LiNiF3 (space group Pnma, no. 62) by DFT (r2SCAN) → ΔE vs. competing phases 26 meV/atom
CoRuP (space group Pnma, no. 62) by DFT (r2SCAN) → ΔE vs. competing phases -22 meV/atom, electronic density of states at the Fermi level N(EF) 0.51 per eV per atom
HgSc2O4 (space group C2/m, no. 12) by DFT (r2SCAN) → ΔE vs. competing phases 5 meV/atom
Mn3Fe2WO9 (space group P6_3cm, no. 185) by DFT (r2SCAN) → ΔE vs. competing phases 65 meV/atom
CoO(OH) (space group Pmn2_1, no. 31) by DFT (r2SCAN) → ΔE vs. competing phases 14 meV/atom
SrIn4 (space group C2/m) by DFT (r2SCAN) → ΔE vs. competing phases 114 meV/atom
Li2Mn5F12 (space group C2/m) by DFT (PBE) → ΔE vs. competing phases 47 meV/atom
Cs3NiO2(O2)2 (space group P1, no. 1) by r2SCAN+U → ΔE vs. competing phases 13 meV/atom
Th3PaO8 (space group P4/mmm, no. 123) by DFT (r2SCAN) → ΔE vs. competing phases 10 meV/atom, electronic density of states at the Fermi level N(EF) 0.12 per eV per atom
AsN3S20Cl4 (space group P1, no. 1) by r2SCAN+D4 → ΔE vs. competing phases 136 meV/atom
Pb2SnF6 (space group Cm, no. 8) by DFT (r2SCAN) → ΔE vs. competing phases 44 meV/atom
Rb2Ba2Sr2W2O11 (space group C2) by DFT (r2SCAN) → ΔE vs. competing phases 23 meV/atom
UIr2Be2 (space group I4/mmm, no. 139) by DFT (r2SCAN) → ΔE vs. competing phases 190 meV/atom
NaMnVO4 (space group Cmcm, no. 63) by r2SCAN+U → ΔE vs. competing phases -11 meV/atom
Cs2Ag2La2BrCl9 (space group C2, no. 5) by r2SCAN+rVV10 → ΔE vs. competing phases 42 meV/atom
ThCl2F2 (space group C2/m, no. 12) by r2SCAN+rVV10 → ΔE vs. competing phases 30 meV/atom
Cs3RbAu4 (space group Pm-3m, no. 221) by DFT (PBE) → ΔE vs. competing phases 28 meV/atom
Fe(OH)Cl2·H2O (space group P1, no. 1) by r2SCAN+rVV10 → ΔE vs. competing phases 21 meV/atom
YbAgAs (space group P-62m, no. 189) by DFT (r2SCAN) → ΔE vs. competing phases 30 meV/atom
BaFeO3 (space group R3m, no. 160) by r2SCAN+U → ΔE vs. competing phases -49 meV/atom
K5IO6 (space group Cm, no. 8) by DFT (r2SCAN) → ΔE vs. competing phases -102 meV/atom
SrCaMnAlO5 (space group Cm) by r2SCAN+U+rVV10 → ΔE vs. competing phases 19 meV/atom
AgAuHgP2 (space group Cmcm) by r2SCAN+rVV10 → ΔE vs. competing phases 10 meV/atom
LiNi8 (space group I4/mmm, no. 139) by DFT (r2SCAN) → ΔE vs. competing phases 36 meV/atom, electronic density of states at the Fermi level N(EF) 1.24 per eV per atom
Ba2(BO3)(NO3) (space group Pmmn, no. 59) by DFT (r2SCAN) → ΔE vs. competing phases 49 meV/atom
Si3O4Br2Cl2 (space group I41) by DFT (r2SCAN) → ΔE vs. competing phases 19 meV/atom
Tl4Mg2FeCl11 (space group Amm2, no. 38) by r2SCAN+U+rVV10 → ΔE vs. competing phases 54 meV/atom
Mn2TiRuO6 (space group R3) by r2SCAN+U → ΔE vs. competing phases 47 meV/atom
NiFeF6 (space group P-1, no. 2) by r2SCAN+U → ΔE vs. competing phases 24 meV/atom
TaNSe (space group Pmmn, no. 59) by r2SCAN+rVV10 → ΔE vs. competing phases 71 meV/atom
Mg4Mn2GeO8 (space group I4/mmm) by DFT (r2SCAN) → ΔE vs. competing phases 53 meV/atom
TiV2B2 (space group Pmc2_1, no. 26) by DFT (r2SCAN) → ΔE vs. competing phases 35 meV/atom, electronic density of states at the Fermi level N(EF) 0.50 per eV per atom